DFT results

cobalt dioxide (CoO2) (I4/m) by r2SCAN => density 4.86 g/cm³, cohesive energy 4.56 eV/atom
EuRh2Ge2 (I4/mmm) by r2SCAN => density 9.11 g/cm³, energy above competing phases -113 meV/atom, cohesive energy 5.06 eV/atom, states at Fermi level 0.49 per eV per atom
Li4CoRuO6 (C2) by r2SCAN => density 4.65 g/cm³, energy above competing phases 3 meV/atom, cohesive energy 4.65 eV/atom
Tl2SrCl4 (P4/mmm) by r²SCAN+rVV10 => density 5.48 g/cm³, energy above competing phases 80 meV/atom, cohesive energy 3.58 eV/atom
Ni2MnGa (C2/m) by r2SCAN => density 8.40 g/cm³, energy above competing phases -36 meV/atom, cohesive energy 4.23 eV/atom, states at Fermi level 0.33 per eV per atom [expt.: Ni2MnGa (L2_1, Fm-3m): density 8.14 g/cm³ (powder, X-ray density from cell with a = 5.823 A, X-ray diffraction)]
La2CuNiO6 (C2/m) by r²SCAN+U => density 7.22 g/cm³, energy above competing phases 24 meV/atom, states at Fermi level 0.10 per eV per atom
LiCaP (Pnma) by r2SCAN => density 2.27 g/cm³, energy above competing phases -80 meV/atom, cohesive energy 3.55 eV/atom
B8 magnesium oxide, no spin by r2SCAN => density 3.55 g/cm³, cohesive energy 5.09 eV/atom [expt.: MgO (Fm-3m): cohesive energy 1000 kJ/mol (not a direct heat of vaporisation); MgO (periclase, Fm-3m): density 3.6 g/cm³ (specific gravity)]